LaAgSbO in P4/nmm | r2SCAN | optical dielectric constant (real part, 633 nm) 3.1 | ε_2 at 633 nm 0.82